DFT results

(114) tetragonal AgCdSbSe₄ surface [I4̄]
functional: r²SCAN+rVV10
specific surface energy: 0.47 J/m²